Simulation summary

tetradymite (Bi$_{14}$Te$_{13}$S$_{8}$) was studied in HSE06, where its calculated minimum direct band gap equals 0.83 eV.

the bismuth indium oxide BiInO$_{3}$ [No. 62] was studied in r2SCAN, where its K/μ equals 2.46, its longitudinal sound velocity equals 5.05 km s⁻¹, its transverse sound velocity equals 2.59 km s⁻¹, its Debye-averaged speed of sound equals 2.90 km s⁻¹, its Debye temp. equals 361 K and its κ$_{L}$,min equals 0.99 W m⁻¹ K⁻¹.

Within r²SCAN+rVV10, Sb$_{3}$AsS$_{6}$ [No. 11] is found to have a K/μ of 3.19, a longitudinal sound velocity of 2.96 km s⁻¹, a transverse sound velocity of 1.39 km s⁻¹, a Debye-averaged speed of sound of 1.57 km s⁻¹, a Debye temp. of 160 K and a κ$_{L}$,min of 0.38 W m⁻¹ K⁻¹.

ScRu2 [Fd-3m] was studied in r2SCAN, where its saturation magnetization equals 0.071 T and its P(E$_{F}$) equals -40 %.

L12 Pt$_{3}$Ag [No. 221] was studied in r2SCAN, where its shortest Pt–Ag bond length equals 2.81 Å and its Pt–Pt nearest-neighbor distance equals 2.81 Å.

Within r2SCAN, Ba$_{2}$La$_{2}$Si$_{4}$O$_{13}$ [No. 2] is found to have an elastic stiffness C24 of 5.3 GPa, an elastic stiffness C25 of 4.8 GPa, an elastic stiffness C26 of 8.1 GPa, an elastic stiffness C34 of 1.9 GPa, an elastic stiffness C35 of -1.6 GPa and an elastic stiffness C36 of 1.5 GPa.

Within r2SCAN, Sc2RuAg3 [P4/mmm] is found to have an ε″ (interband, 3 eV) of 11 and an ε″ (interband, 5 eV) of 7.5.

the scandium manganese boride Sc$_{3}$MnB$_{7}$ [No. 63] was studied in r2SCAN, where its B–B nearest-neighbor distance equals 1.73 Å, its shortest Mn–B bond length equals 2.19 Å and its shortest Sc–B bond length equals 2.47 Å.

intermetallic Hf$_{7}$Ni$_{3}$ [No. 186] was studied in r2SCAN, where its ρλ along the worst axis equals 27.8 ×10⁻¹⁶ Ω m².

Within r²SCAN + spin-orbit coupling, the scandium chloride ScCl$_{5}$ [No. 10] is found to have an E$_{g}$ (r2SCAN+SOC) of 2.57 eV.

the palladium bismuth telluride Pd$_{6}$BiTe [No. 123] was studied in r2SCAN, where its formation energy equals -0.18 eV per atom.

the tantalum indium boride Ta$_{2}$InB [No. 194] was studied in r2SCAN, where its B$_{0}$ equals 169 GPa.

Within r2SCAN, the lithium calcium platinum oxide LiCa$_{3}$PtO$_{6}$ [No. 167] is found to have a net magnetic moment μ of 0.09 μB/atom.

Within r2SCAN, the zirconium niobium carbide Zr$_{4}$NbC$_{4}$ [No. 87] is found to have a ρλ along the worst axis of 16.0 ×10⁻¹⁶ Ω m² and a transport spin polarization P$_{t}$ of 4 %.

Within r2SCAN, the copper manganese chromium selenide CuMn$_{3}$Cr$_{8}$Se$_{16}$ [No. 160] is found to have a Cu 3d orbital occupancy per atom of 9.7, an E$_{F}$-referenced center of mass of the occupied Cu 3d partial DOS of -1.90 eV, a Mn 3d orbital occupancy per atom of 5.3, an E$_{F}$-referenced center of mass of the occupied Mn 3d partial DOS of -3.43 eV, a Cr 3d orbital occupancy per atom of 4.7 and an E$_{F}$-referenced center of mass of the occupied Cr 3d partial DOS of -2.31 eV.

Within r2SCAN, the iron platinum antimonide FePt$_{5}$Sb [No. 123] is found to have a Fermi-level DOS including spin-orbit effects of 0.32 per eV per atom.

Within r²SCAN+rVV10 shifted to the HSE06 gap, C$_{18}$H$_{12}$F$_{4}$ [No. 2] is found to have a lowest photon energy with direct absorption coefficient α$_{dir}$ ≥ 10 μm⁻¹ of 2.25 eV, an α$_{dir}$(589 nm) of 0.00 per μm and a limiting efficiency of a 0.5-micrometre-thick solar cell based on the direct absorption spectrum of 15.9 %.

Within HSE06, the strontium lanthanum bromide SrLaBr$_{5}$ [No. 11] is found to have a calculated minimum direct band gap of 4.09 eV and a calculated E$_{g}$ (with SOC) of 4.00 eV.

Mg3Fe3O8 [R-3m] was studied in r²SCAN+U, where its ε″ (interband, 3 eV) equals 2.2 and its ε″ (interband, 5 eV) equals 3.3.

the barium yttrium molybdenum oxide Ba$_{3}$Y$_{2}$MoO$_{9}$ [No. 71] was studied in r2SCAN, where its O 2p orbital occupancy per atom equals 5.0 and its O 2p-band center vs. VBM (occupied states) equals -2.23 eV.

Within r2SCAN, Sc$_{4}$PTe$_{2}$Se [No. 10] is found to have an ε″ (interband, 3 eV) of 5.8 and an ε″ (interband, 5 eV) of 8.6.

Within r2SCAN, intermetallic LaIrPtGa$_{2}$ [No. 129] is found to have a Pt 5d orbital occupancy per atom of 8.9, an E$_{F}$-referenced center of mass of the occupied Pt 5d partial DOS of -3.65 eV, a Ga 4s orbital occupancy per atom of 1.1, an E$_{F}$-referenced center of mass of the occupied Ga 4s partial DOS of -6.95 eV, a Ga 4p orbital occupancy per atom of 2.1 and an E$_{F}$-referenced center of mass of the occupied Ga 4p partial DOS of -3.34 eV.

Within r²SCAN+rVV10, the rubidium magnesium indium chloride Rb$_{2}$Mg$_{2}$InCl$_{7}$ [No. 139] is found to have a DOS effective mass m$_{d}$* of the conduction band of 0.96 mₑ, a conduction band effective density of states N$_{c}$ at room temperature of 2.3e+19 cm^-3, a ΔE to next CB of 0.29 eV, a hole mass of 1.6 mₑ, an effective hole mass for density of states calculations of 3.6 mₑ and an effective density of states in the valence band at room temperature of 1.7e+20 cm^-3.

Within HSE06, Ba3DyRu2O9 [P63/mmc, #194] (remark: 4f levels left out) is found to have a calculated band gap E$_{g}$ of 1.61 eV.